Computed values

crystal, system, method, remark, initial-state contribution to the Zn 1s binding energy shift from the average over Zn atoms in the defect-free film [eV], initial-state chemical shift of the Zn 1s XPS binding energy from the same atom's defect-free value [eV]
"amorphous multicomponent oxide with In, Ga and Zn cations in a mole ratio of 1:3:6", "Zn atom (bonded to 5 O; 4.00 Å from the defect) at an O vacancy holding one H (charge -1; as H on metal; the missing O was bonded to 1 In, 1 Ga and 2 Zn; nearest metals Zn at 1.5 Å, Ga at 1.7 Å, Zn at 2.0 Å, In at 2.6 Å and Ga at 3.5 Å)", r²SCAN, "not checked against measurements; a learned potential made the glass; metals trap two of the electrons, and in HSE06 such forms are almost never as stable as charge +1; without the cell's charged background, about 0.2 eV higher per unit of positive charge; with the core hole its sign may differ", 0.18, -0.10
amorphous In-Zn mixed oxide with a molar In-to-Zn ratio of 1:3, "Zn atom (bonded to 4 O; 3.72 Å from the defect) at an O vacancy with one H 3.7 Å away (charge -1; as H on metal; the missing O was bonded to 4 Zn; the metals nearest to the vacant site are Zn at 1.3 Å, Zn at 1.7 Å, Zn at 1.7 Å, Zn at 2.8 Å and In at 3.3 Å)", r²SCAN, "not checked against measurements; a learned potential made the glass; it may ionize in a larger cell; metals trap two of the electrons, and in HSE06 such forms are almost never as stable as charge +1; includes a lasting rearrangement of the glass; without the cell's charged background, about 0.2 eV higher per unit of positive charge; with the core hole its sign may differ", -0.06, -0.05
amorphous Ga-Zn mixed oxide with a molar Ga-to-Zn ratio of 1:2, "Zn atom (bonded to 4 O; 3.47 Å from the defect) at interstitial H (charge +1; as a hydroxyl; nearest metals Ga at 2.4 Å, Zn at 2.4 Å, Zn at 2.5 Å, Zn at 2.9 Å and Zn at 3.0 Å)", r²SCAN, "not checked against measurements; a learned potential made the glass; includes a lasting rearrangement of the glass; without the cell's charged background, about 0.2 eV higher per unit of positive charge; with the core hole its sign may differ", 0.17, 0.09
amorphous Ga-Zn oxide (Ga:Zn = 1:5), "Zn atom (bonded to 4 O; 3.87 Å from the defect) at interstitial H (charge -1; as a hydroxyl; nearest metals Zn at 2.3 Å, Zn at 2.3 Å, Zn at 2.4 Å, Zn at 2.4 Å and Zn at 2.5 Å)", r²SCAN, "not checked against measurements; a learned potential made the glass; it may ionize in a larger cell; metals trap two of the electrons, and in HSE06 such forms are almost never as stable as charge +1; includes a lasting rearrangement of the glass; without the cell's charged background, about 0.2 eV higher per unit of positive charge; with the core hole its sign may differ", 0.13, 0.13
amorphous In-Zn mixed oxide with a molar In-to-Zn ratio of 1:5, "Zn atom (bonded to 4 O; 3.82 Å from the defect) at interstitial H (charge -1; as a hydroxyl; nearest metals Zn at 2.2 Å, Zn at 2.3 Å, Zn at 2.4 Å, Zn at 2.4 Å and Zn at 2.5 Å)", r²SCAN, "not checked against measurements; a learned potential made the glass; metals trap two of the electrons, and in HSE06 such forms are almost never as stable as charge +1; includes a lasting rearrangement of the glass; without the cell's charged background, about 0.2 eV higher per unit of positive charge; with the core hole its sign may differ", -0.06, -0.18
amorphous In-Ga-Zn oxide (In:Ga:Zn = 1:1:4), "Zn atom (bonded to 4 O; 3.60 Å from the defect) at an O vacancy with one H 2.9 Å away (charge -1; as H on metal; the missing O was bonded to 4 Zn; the metals nearest to the vacant site are Zn at 1.1 Å, Zn at 1.6 Å, Zn at 2.2 Å, Zn at 3.2 Å and Zn at 3.3 Å)", r²SCAN, "not checked against measurements; a learned potential made the glass; metals trap two of the electrons, and in HSE06 such forms are almost never as stable as charge +1; includes a lasting rearrangement of the glass; without the cell's charged background, about 0.2 eV higher per unit of positive charge; with the core hole its sign may differ", 0.59, 0.48